crystal, space group, theory, result
KAm2Cl8, P-1, r²SCAN+rVV10, "sizes of spin moments (with spin-orbit coupling, Am) 5.18 μB; net spin moment (with spin-orbit coupling) 10.70 μB per formula unit"
KMnAmWO6, P21, r²SCAN+U, "sizes of spin moments (with spin-orbit coupling, Mn) 4.17 μB; sizes of spin moments (with spin-orbit coupling, Am) 5.32 μB"
Gd2Pd3PtSn2, P3m1, r2SCAN meta-GGA, "sizes of spin moments (with spin-orbit coupling, Gd) 7.07 μB; net spin moment (with spin-orbit coupling) 14.55 μB per formula unit"
Tl2ReO2F4, C2/m, r²SCAN+rVV10, "sizes of spin moments (with spin-orbit coupling, Re) 0.42 μB"
CaPaV2O8, I-4m2, r2SCAN meta-GGA, "sizes of spin moments (with spin-orbit coupling, Pa) 0.21 μB; net spin moment (with spin-orbit coupling) 0.95 μB per formula unit"
Gd2Ir3Ge5, Ibam, r2SCAN meta-GGA, "sizes of spin moments (with spin-orbit coupling, Gd) 7.03 μB"
LaRhBi2, P4/nmm, r²SCAN+rVV10, "sizes of spin moments (with spin-orbit coupling, Rh) 0.46 μB; net spin moment (with spin-orbit coupling) 0.51 μB per formula unit"
CrIrO4, I41md, r²SCAN+U, "sizes of spin moments (with spin-orbit coupling, Cr) 2.19 μB"
NbMnIr2, P4/mmm, r2SCAN meta-GGA, "sizes of spin moments (with spin-orbit coupling, Mn) 3.40 μB"
Ba2PuAmO6, Immm, r²SCAN+U, "sizes of spin moments (with spin-orbit coupling, Pu) 3.33 μB; sizes of spin moments (with spin-orbit coupling, Am) 4.40 μB; net spin moment (with spin-orbit coupling) 8.69 μB per formula unit"
HfCuAl, Imma, r2SCAN meta-GGA, "sizes of spin moments (with spin-orbit coupling, Hf) 0.48 μB; net spin moment (with spin-orbit coupling) 0.92 μB per formula unit"
Na3US4, P2/c, r2SCAN meta-GGA, "sizes of spin moments (with spin-orbit coupling, U) 1.08 μB"
MgHf4Co5, P4/mmm, r2SCAN meta-GGA, "sizes of spin moments (with spin-orbit coupling, Hf) 0.19 μB"
Cu2NpCl6, P2_1/c, r²SCAN+U+rVV10, "sizes of spin moments (with spin-orbit coupling, Np) 2.74 μB; net spin moment (with spin-orbit coupling) 2.87 μB per formula unit"
Tl2Cu3(SeO3)6, P-1, r2SCAN meta-GGA, "sizes of spin moments (with spin-orbit coupling, Cu) 0.66 μB"
ScHfCo2, P4/mmm, r2SCAN meta-GGA, "sizes of spin moments (with spin-orbit coupling, Sc) 0.29 μB; sizes of spin moments (with spin-orbit coupling, Hf) 0.26 μB; sizes of spin moments (with spin-orbit coupling, Co) 1.24 μB; net spin moment (with spin-orbit coupling) 1.15 μB per formula unit"